Computed values

Crystal, Case, Theory, Mean Cr-C bond length [Å], Shortest intermolecular C···H distance [Å], Shortest intermolecular O···H distance [Å], Shortest intermolecular C···C distance [Å]
solid Cr(C9H12O3)(CO)3 (C9H12O3 has SMILES COc1cc(OC)cc(OC)c1), "molecular crystal, space group R3c, 2 formula units per primitive cell", rev-vdW-DF2, 2.113, 2.75, 2.61, 3.47